DFT results

When a neutral Sn vacancy (next to 4 Si) in orthorhombic Ge1 Si5 Sn2 (space group Amm2) (32-atom simulation cell, with respect to the elemental phases) is calculated with r2SCAN (remark: doubtful: the cell, or its vacuum, may be too small for this result), the E_f is 2.8 eV.
When a neutral Mg interstitial in MgGaAlSe4 (space group I-4) (35-atom cell, from the pure elements) is calculated with PBEsol, the E_f is 1.2 eV.
When a neutral Rb vacancy in Rb2PbCl6 (space group Fm-3m) (36-atom cell, from the pure elements) is calculated with PBEsol (remark: doubtful: the cell's symmetry or starting geometry may have kept it from a lower structure), the E_f is 5.4 eV.
When a neutral native C interstitial in hexagonal TaC (tantalum carbide) (space group P6_3mc) (Ta-rich limit, 36-atom supercell) is calculated with PBE, the E_f is 1.8 eV.
We ran MACE-MPA-0 (machine-learned potential) on a neutral Li interstitial defect in cubic Al4 Cd1 Mg1 O8 (space group F-43m) (28-atom simulation cell, with respect to the elemental phases) and found that its E_f is 2.2 eV.
When a neutral Ge vacancy in tetragonal Ge1 O4 Si1 (space group P-42_1m) (24-atom simulation cell, with respect to the elemental phases) is calculated with PBEsol, the E_f is 11.1 eV.
When a neutral native Zr interstitial in C49 zirconium disilicide (Si-rich limit, 30-atom supercell) is calculated with r2SCAN, the E_f is 6.3 eV.
We ran PBEsol on a neutral As vacancy (site 6 of 6) in monoclinic Al1 As8 Ga7 (space group Pm) (32-atom simulation cell, with respect to the elemental phases) and found that its E_f is 3.2 eV.
We ran PBE on a neutral C-on-Si antisite (site 5 of 7) in SnSi7C8 (space group Pm) (32-atom cell, from the pure elements) and found that its E_f is 4.3 eV.
When a neutral Co-on-Mo antisite defect in cubic Co4 Mo1 Ta1 (space group F-43m) (24-atom simulation cell, with respect to the elemental phases) is calculated with r2SCAN (remark: doubtful: it includes the strain energy of another functional's geometry), the E_f is -2.6 eV.
We ran PET-MAD-S 1.6 (machine-learned potential) on a neutral C vacancy (next to 1 Si) in GeSi2C2Sn (space group P3m1) (24-atom cell, from the pure elements) and found that its E_f is 1.2 eV.
When a neutral monovacancy (14-fold site) in hexagonal Ti (titanium) (space group P6/mmm) (36-atom simulation cell, with respect to the elemental phases) is calculated with GFN1-xTB (tight binding), the E_f is 0.7 eV.
When a neutral H interstitial in WCu (space group P4/mmm) (32-atom cell, Cu-rich) is calculated with PBE, the E_f is 0.3 eV.
When a neutral Au-on-Ag antisite defect in L12 Au3Ag (Ag-rich limit, 32-atom supercell) is calculated with LDA (remark: doubtful: it includes the strain energy of another functional's geometry), the E_f is 0.2 eV.
We ran r2SCAN+D3(BJ) on a neutral native F interstitial in cubic strontium fluoride (space group Fm-3m) (F-rich limit, 24-atom supercell) (remark: doubtful: it includes the strain energy of another functional's geometry) and found that its E_f is 0.7 eV.
When a neutral In-on-Al antisite defect in tetragonal Al2 B5 In1 N8 (space group I-4m2) (32-atom simulation cell, with respect to the elemental phases) is calculated with TPSS (remark: doubtful: it includes the strain energy of another functional's geometry), the E_f is 5.4 eV.